Bismuth-site lead in YAuBi2 in P4/mmm, tetragonal (substitution level 1/16) was studied in optB88-vdW (remark: doubtful: it includes the strain energy of another functional's geometry), where its substitution energy E_sub equals -0.03 eV.